First-principles data

r²SCAN run on zinc-blende GaP, silver atom occupying a gallium lattice site, charge -2 finished: q_Bader(P) averaged over 4 atoms 2.4 Å from the defect center = -0.72 e, q_Bader(Ga) averaged over 11 atoms 3.8 Å from the defect center = 0.79 e
r²SCAN run on hafnon (HfO₄Si), fluorine atom occupying an oxygen lattice site paired with a phosphorus atom occupying a silicon lattice site, charge 0, atom: P with 3 O at 1.57 to 1.59 Å and 1 Si at 2.33 Å, part of the defect finished: ground-state partial charge on phosphorus from Bader analysis = 2.29 e